First-principles data

Q: What does DFT (PBEsol) give for a (11-20)-oriented film of CsReCl6 (about 14 Å thick (on the ordered crystal's own axes))?
A: The work function is 6.0 eV.

Q: What does DFT-LDA give for a two-dimensional (2D) nanosheet of hexagonal TiS2 (P6_3mc, No. 186) (2 layers) (remark: doubtful)?
A: The work function is 6.0 eV.

Task: estimate the AM05 result for a neutral Mo vacancy (site 1 of 2) in a sheet of WMo2Se6 (27-atom cell) (remark: doubtful).
Answer: work function 5.0 eV

Task: estimate the DFT (PBEsol) result for the (11-20) face of rhombohedral YPt2Al (R-3m, No. 166) (4.3 Å film).
Answer: work function 4.3 eV